First-principles data

When tetragonal TiTcO4 in I-4m2, tetragonal is calculated with a test of r²SCAN+U's magnetic order (no splitting calculated) (remark: not an altermagnet), the average altermagnetic spin splitting (HSE06) is 0.000 eV.